DFT results

Q: What does DFT-r2SCAN give for As incorporated on the Zn sublattice in ZnTe (1 in 27) (remark: doubtful: the moment doesn't fit the electron count, so bands are partly filled on this k-mesh)?
A: The net spin moment of the cell is 0.770 μB and the largest spin moment on one atom is 0.255 μB.

Q: What does MS1 give for a neutral missing Al atom in Al₂Se₃ in I4₁md, #109 (30-atom cell) (remark: doubtful)?
A: The net spin moment of the cell is 0.334 μB and the largest spin moment on one atom is 0.073 μB.

Task: estimate the DFT-HSE06 result for Sn incorporated on the Bi sublattice in Cs₂LiBi in Cmcm, #63 (1 in 8).
Answer: net spin moment of the cell 1 μB and largest spin moment on one atom 0.247 μB

Q: What does optB86b-vdW give for a neutral Y interstitial in YLuF₆ in Fm3̄m, #225 (32-atom cell)?
A: The net spin moment of the cell is 1 μB and the largest spin moment on one atom is 0.343 μB.

Task: estimate the DFT-HSE06 result for Sr incorporated on the Ru sublattice in C54 RuAl₂ (1 in 8) (remark: doubtful).
Answer: net spin moment of the cell 0.000 μB

Task: estimate the HISS result for P incorporated on the Te sublattice in B2 NpTe (1 in 16).
Answer: net spin moment of the cell 76.25 μB and largest spin moment on one atom 4.136 μB

Q: What does DFT-PBEsol give for a neutral missing Ga atom (site 3 of 3) in ordered In₀.₃₇₅Ga₀.₆₂₅N in Cm, #8 (32-atom cell) (remark: doubtful: the moment doesn't fit the electron count, so bands are partly filled on this k-mesh)?
A: The net spin moment of the cell is 2.524 μB and the largest spin moment on one atom is 0.501 μB.

Q: What does DFT-PBEsol give for N incorporated on the O sublattice (site 1 of 8) in ordered Mg₀.₇₅Zn₀.₂₅O in R3m, #160 (4.17% N)?
A: The net spin moment of the cell is 1 μB and the largest spin moment on one atom is 0.339 μB.

Task: estimate the DFT-r2SCAN result for P substituting for O in wurtzite BeO in P63mc (4.17% P).
Answer: net spin moment of the cell 1 μB and largest spin moment on one atom 0.296 μB

Q: What does PBEsol+D3 give for Cd incorporated on the Lu sublattice in pyrochlore Lu₂Sn₂O₇ (1 in 8) (remark: doubtful: the moment doesn't fit the electron count, so bands are partly filled on this k-mesh)?
A: The net spin moment of the cell is 0.851 μB and the largest spin moment on one atom is 0.059 μB.

Task: estimate the DFT-PBEsol result for Ge incorporated on the Al sublattice (4-fold site) in CaAl₂SiO₆ in Cc, #9 (1 in 8).
Answer: net spin moment of the cell 1 μB and largest spin moment on one atom 0.157 μB

Q: What does TASK give for Pb incorporated on the Al sublattice (site 2 of 6) in Al₆BAs₇ in R3m, #160 (1 in 24) (remark: doubtful: the moment doesn't fit the electron count, so bands are partly filled on this k-mesh)?
A: The net spin moment of the cell is 0.597 μB and the largest spin moment on one atom is 0.077 μB.

Q: What does DFT-r2SCAN give for Te substituting for Ag in AgC2N3 in Pnma (1 in 8) (remark: doubtful)?
A: The net spin moment of the cell is 1 μB.

Task: estimate the r2SCAN+D3(BJ)-ATM result for Na substituting for Y in beta-Y2Si2O7 in C2/m (1 in 6).
Answer: net spin moment of the cell 2 μB and largest spin moment on one atom 0.273 μB

Q: What does DFT-PBEsol give for neutral antisite Ca on the Rb sublattice in RbCaCl₃ in R3c, #161 (40-atom cell) (remark: doubtful: the moment doesn't fit the electron count, so bands are partly filled on this k-mesh)?
A: The net spin moment of the cell is 0.750 μB and the largest spin moment on one atom is 0.137 μB.

Q: What does DFT-r2SCAN give for Zr incorporated on the Nb sublattice in double perovskite Sr₂AlNbO₆ (1 in 4) (remark: doubtful)?
A: The net spin moment of the cell is 0.332 μB and the largest spin moment on one atom is 0.031 μB.

Task: estimate the optPBE-vdW result for P incorporated on the O sublattice (3-fold site) in MgNi₄O₈ in R3̄m, #166 (1 in 16) (remark: not the ground state; doubtful: the moment doesn't fit the electron count, so bands are partly filled on this k-mesh).
Answer: net spin moment of the cell 3.461 μB and largest spin moment on one atom 1.471 μB

Q: What does DFT (LDA) give for a neutral missing F atom in CsAgZrF₆ in P312, #149 (54-atom cell)?
A: The net spin moment of the cell is 1 μB and the largest spin moment on one atom is 0.522 μB.

Q: What does BEEF-vdW give for neutral antisite C on the N sublattice in CsNiC₂N₂Br in I4/mmm, #139 (28-atom cell)?
A: The net spin moment of the cell is 3.001 μB and the largest spin moment on one atom is 1.479 μB.

Q: What does SOGGA give for N substituting for O (site 6 of 12) in gamma-CuMoO4 in P-1 (1 in 24)?
A: The net spin moment of the cell is 3 μB and the largest spin moment on one atom is 0.567 μB.

Q: What does DFT (LDA) give for Ca incorporated on the Rb sublattice (next to 3 Cu, 4 K, 4 Rb and 3 Sb) in Rb₃K₂CuSb₂ in R3̄m, #166 (1 in 12) (remark: doubtful)?
A: The net spin moment of the cell is 0.499 μB and the largest spin moment on one atom is 0.028 μB.

Task: estimate the DFT-PBEsol result for W incorporated on the Nb sublattice in KNaEuNbO₅ in P4/nmm, #129 (1 in 4).
Answer: net spin moment of the cell 25 μB and largest spin moment on one atom 6.218 μB

Task: estimate the SCAN+rVV10 result for Ag substituting for Sr in tetragonal SrHfO3 in I4/mcm (1 in 6).
Answer: net spin moment of the cell 1 μB and largest spin moment on one atom 0.158 μB

Task: estimate the DFT-r2SCAN result for Se incorporated on the O sublattice (site 3 of 3) in Ba₂LaRuO₆ in P1̄, #2 (1 in 24) (remark: not the ground state; doubtful: two programs disagree under PBEsol).
Answer: net spin moment of the cell 12 μB

Q: What does r2SCAN+D3(BJ)-ATM give for PdSi₇O₁₆ in P1, #1 (far pair)?
A: The net spin moment of the cell is 4 μB and the largest spin moment on one atom is 0.775 μB.

Task: estimate the r2SCAN+D4 result for Cl incorporated on the O sublattice (5-fold site) in NaLiCO₃ in P6̄2m, #189 (1 in 18).
Answer: net spin moment of the cell 1 μB and largest spin moment on one atom 0.199 μB

Q: What does DFT-r2SCAN give for Y incorporated on the Nb sublattice in m-LaNbO₄ (1 in 4)?
A: The net spin moment of the cell is 2 μB.

Q: What does r2SCAN+rVV10 give for Co substituting for Ru (site 4 of 9) in Ru9Ir5 in P3m1 (3.7% Co) (remark: doubtful)?
A: The net spin moment of the cell is 1.505 μB.

Task: estimate the DFT-PBEsol result for Zn incorporated on the In sublattice (site 2 of 3) in In₅GaN₆ in P2, #3 (1 in 10) (remark: doubtful: it relaxed to a cell whose proportions differ from the given one's by over 8%).
Answer: net spin moment of the cell 0.286 μB and largest spin moment on one atom 0.033 μB

Task: estimate the vdW-DF-cx result for a neutral missing C atom in AgNCO in R3̄, #148 (24-atom cell).
Answer: net spin moment of the cell 2 μB and largest spin moment on one atom 0.928 μB

Task: estimate the rev-vdW-DF2 result for a neutral H interstitial in LiYB₄H₁₆ in P4̄2m, #111 (44-atom cell).
Answer: net spin moment of the cell 1 μB and largest spin moment on one atom 0.323 μB

Task: estimate the PBEsol+SOC result for a neutral missing Pd atom in MnPd₂O₆ in P3̄1m, #162 (27-atom cell).
Answer: net spin moment of the cell 5.003 μB, largest spin moment on one atom 2.000 μB and largest orbital moment on one atom, in size 0.020 μB